the pre-reactive complex in the gas-phase insertion reaction of SiCl(CH3)3 with SiH2 to give CH3Si(CH3)2SiH2Cl (multiplicity = 1) was studied in ωB97X-D3(BJ), where its Si-Cl internuclear distance for the bond broken in going from reactants to products equals 2.13 angstrom, its Mayer bond index of the Si-Cl bond that the reaction cleaves equals 0.88, its interatomic distance for the Si-Si bond made in the reaction equals 3.73 angstrom, its Mayer bond index for the Si-Si bond formed by the reaction equals 0.03, its separation of the silicon and chlorine atoms between which the reaction forms a bond equals 2.48 angstrom and its Mayer bond order (MBO) of the Si–Cl bond created during the reaction equals 0.44.

Within r2SCAN-D4//ωB97X-D3(BJ), gaseous CFClI (name: chlorofluoroiodomethyl radical) (remark: not checked against measurements) is found to have an ionisation energy (vertical) of 8.60 eV, an electron affinity (vertical) of 0.73 eV, an EA_adiab of 2.25 eV and an E(neutral) − E(anion) at the anion's equilibrium geometry of 3.17 eV.

Within r2SCAN, BaAl2Ge2 (Pnma) (r2SCAN-optimized geometry with lattice parameters b < a < c) (remark: its Fermi surface is small, so slight doping could change this greatly) is found to have a G/A (ballistic) across (001) of 0.0150 ×10¹⁵ S/m², a G/A (ballistic) across (100) of 0.0236 ×10¹⁵ S/m², a G/A (ballistic) across (010) of 0.0390 ×10¹⁵ S/m², a G/A (ballistic) across (110) of 0.0371 ×10¹⁵ S/m², a G/A (ballistic) across (101) of 0.0210 ×10¹⁵ S/m² and a G/A (ballistic) across (011) of 0.0369 ×10¹⁵ S/m².

An O atom (bonded to 1 In, 2 Ga and 1 Zn; to 1 In and 2 Ga without the defect; 3.86 Å from the defect) at interstitial H (charge -1; as H on metal; nearest metals Zn at 1.6 Å, Ga at 1.9 Å, Zn at 2.3 Å, Ga at 2.8 Å and Ga at 3.0 Å) in amorphous In-Ga-Zn oxide (In:Ga:Zn = 2:3:1) was studied in LAK on r2SCAN geometries (remark: such values missed their lab check; a learned potential made the glass; usually not the lowest form at this charge; the sign means little, as η is near 1), where its ¹⁷O quadrupolar coupling constant C_Q equals -2.24 MHz.

Within a collision-limit estimate on CCSD(T)//PBE0-D3(BJ), the gas-phase reaction Ni(CO)3(PEt3) → Ni(CO)2(PEt3) + CO (remark: not checked against measurements; the program warned about an electronic state) is found to have an upper-bound log10 k(p→∞) at 200 °C, with k in s⁻¹ of 3.9, an upper-bound log10 k(p→∞) at 300 °C, with k in s⁻¹ of 6.5 and an upper-bound log10 k(p→∞) at 400 °C, with k in s⁻¹ of 8.4.

B_Al at the PSF on the (11-20) plane in aluminium nitride (P6_3mc) (shift vector 1/2[1-101], supercell charge 0) was studied in r2SCAN, where its net atomic charge of B from Bader analysis, site nearest the fault plane equals 2.15 e, its dNN(B), site closest to fault plane equals 1.639 angstrom, its Bader charge on B in the bulk-like region far from the fault equals 2.18 e, its B nearest-neighbour distance far from the fault plane equals 1.661 angstrom and its ΔV_rel at a site remote from the fault plane equals -10.2 Å3.

Cu3Sn (P6_3/mmc) (r2SCAN-relaxed structure) was studied in LAK, where its G/A (ballistic) across (0001) equals 0.712 ×10¹⁵ S/m², its G/A (ballistic) across (10-10) equals 0.745 ×10¹⁵ S/m², its G/A (ballistic) across (11-20) equals 0.765 ×10¹⁵ S/m² and its G/A (ballistic) across (10-11) equals 0.773 ×10¹⁵ S/m².

Within r2SCAN+rVV10, 3-atom Ag nucleus on an Al(111) substrate (lowest-energy 3D or upright configuration) is found to have a minimum intra-cluster Ag-Ag bond length of 2.67 angstrom, a closest contact with a surface Al atom of 2.59 angstrom, a net Hirshfeld spin moment of the cluster of 0.0 μ_B and an adhesion energy relative to the free cluster frozen in its supported geometry (positive = bound) of 4.25 eV.

Within ωB97X-D3(BJ), an intermediate minimum on the potential energy surface for the gas-phase ligand exchange NbCl5 + AlH3 → NbHCl4 + AlH2Cl (S = 0, new bonds formed and old bonds not yet broken) is found to have an entropy minus the summed entropies of the isolated reactants, all at 1 bar and 298 K of -143.1 J/(mol K), a length of the additional Nb-Al bond between the two reactants of 3.09 angstrom, a Mayer bond order (MBO) of the additional Nb–Al bond linking the reactants of 0.23 and a Σq_Hirshfeld (atoms of reactant 1) of 0.08 e.

Within r2SCAN on HSE06 geometries, the V(O)-Al(Ti) complex in rutile titania (P4_2/mnm) (charge +2, spin 1/2, about C1 symmetry, nucleus: Ti with 6 O at 1.86 to 2.08 Å, 4.31 Å from the atom with the most spin) is found to have a ⁴⁷Ti quadrupolar coupling constant of -14.6 MHz and a spin-up minus spin-down electron count in the atom's Voronoi cell of 0.001 electrons.

A C atom (in C2H6Si; bonded to 3 H and Si; one of 2 alike) of the adsorbed product of the step O-H* + O-SiMe2(NMe2)* → (O)2SiMe2* + HNMe2 (earlier: SiMe2(NMe2)2 binds at O-H and loses NMe2 as HNMe2) on (0001)-oriented α-Al2O3 with its surface hydroxylated to 15.3 bridging OH per nm² (surface concentration Γ = 0.73 nm⁻²) was studied in HSE06 ΔSCF on r2SCAN+rVV10 geometries (remark: its lab check passed, but had no case like this; the product may have lower forms), where its C 1s binding energy (referenced to the vacuum level of the adsorbate-free surface, calibrated to one measured line) equals 288.15 eV.

Within r2SCAN+rVV10, the reaction Te (adatom) + Ge (top layer) → Te (top layer) + Ge (adatom) (an adatom's exchange into the top layer) on adsorbate-free Ge-terminated Si(001) surface with 2×1 periodicity (A = 2.36 nm² per surface cell) is found to have a zero-point energy correction to the activation energy of -0.03 eV and a change in the calculated reaction energy on including ZPE of -0.01 eV.